Simulation summary

Compound, System, Method, Remark, Effective correlation energy U (charge 0) [eV]
non-crystalline Al₄₀O₆₀ (at.%), "Brᵢ center, mean over sites", HSE06, this method failed its lab check; a learned potential made the glass, -0.71